{"formula": "CdAsP", "sg": "Pna21", "xc": "r2SCAN+rVV10", "formation energy [eV/atom]": -0.12}